{"compound": "copper at the Σ5 (001) twist grain boundary in body-centered cubic molybdenum", "system": "solute swapped for a Mo atom 0.4 Å from the plane of the boundary, one per 0.99 nm² of boundary area", "method": "r2SCAN", "remark": "this method missed its lab check", "solute binding energy relative to a substitutional site in bulk Mo, negative if bound [eV]": -0.89}
{"compound": "4H-SiC(0001), with one OH on each top Si atom", "system": "ordered monolayer of the aminosilane C8H21NSi (O-H* + R-SiMe2(NMe2) → O-SiMe2R* + HNMe2, R = butyl), 2.44 molecules per nm², 1 per cell", "method": "BEEF-vdW on rev-vdW-DF2 geometries", "remark": "this kind of calculation missed its lab check; on the hexagonally stacked one of this polytype's two terraces; such changes were mostly too negative; the uncoated slab has two close forms, which differ in work function", "change in work function after coating, taken as the vacuum-level step with band bending neglected [eV]": -0.24}